With HSE06 on r2SCAN geometries, we obtain for a Zn atom (bonded to 4 O; 3.27 Å from the defect) at an O vacancy holding two H (charge 0; as two H on metals; the missing O was bonded to 2 In and 2 Zn; nearest metals Zn at 2.1 Å, Zn at 2.1 Å, In at 2.2 Å, In at 2.8 Å and Zn at 3.2 Å) in a-In-Zn-O (cation ratio In:Zn = 1:5) (remark: such values missed their lab check; a learned potential made the glass) a quadrupole coupling C_Q of ⁶⁷Zn of 19.6 MHz.
Calculations on a Zn atom (bonded to 4 O at 1.94 to 2.04 Å) in a-Ga-Zn-O (cation ratio Ga:Zn = 1:2) (quenched structure 5, no defects) with HSE06 on r2SCAN geometries (remark: such values missed their lab check; a learned potential made the glass; the sign means little, as η is near 1) yield a quadrupole coupling C_Q of ⁶⁷Zn of 14.3 MHz.